Compound, Case, Theory, Si(central)–Ge(leaving) bond length [Å], Interatomic distance between Si and F in the new bond [Å], Angle of the new bond relative to the bond to the leaving group [degrees]
first intermediate in the aqueous cleavage of the Si-Ge bond of SiH2(GeH3)-GeH3 (a cluster model of SiGe) by F⁻, "4 further explicit waters, etchant at 1 mol/L, associative path; at this point: adduct", B3LYP-D4/C-PCM, 2.394, 1.824, 92